Cleavage fracture on (100) planes in aluminium antimonide (F-43m) (cleavage between adjacent Al and Sb planes spaced 1.54 Å apart) was studied in r2SCAN (remark: not checked against measurements; may depend on the slab's thickness), where its rigid W_sep (both faces together, unrelaxed) equals 3.16 J/m2 and its unrelaxed cleavage energy per broken bond equals 1.88 eV.